DFT results

Ta2VC3 (I4/mmm, No. 139); PBE (remark: doubtful: it includes the strain energy of another functional's geometry); energy of formation -0.57 eV/atom
Sn3Si (P3m1, No. 156), (11-20)-oriented surface, film thickness: 8.8 Å, termination: H; PBEsol; distance between the film's outermost nuclei other than H 6.835 Å; shortest distance between two atoms other than H 2.590 Å
Sc3InN4 (R-3m, No. 166); PBEsol; volume 11.5 Å³/atom
InGaNAs (Pm); PBE+D3(BJ); calculated band gap 0.00 eV
B1 HfN, (001)-oriented surface, 6.7 Å thin film; PW91; work function 2.25 eV; vs observed: HfN (Fm-3m): work function = 3.7 eV
cubic antiperovskite Ca3NBi; PBEsol; bulk modulus 59 GPa
WP (P-6m2, No. 187), (11-20)-oriented surface, 6.4 Å thin film; revPBE (remark: doubtful: it includes the strain energy of another functional's geometry); surface energy 2.22 J/m2
Ag (Fm-3m, No. 225), (311)-oriented surface, 12.5 Å thin film; RPBE+D3 (remark: doubtful: it includes the strain energy of another functional's geometry); surface energy 1.36 J/m2; vs observed: Ag (Fm-3m): mean surface energy = 1.14 J/m² (crystal-vapor)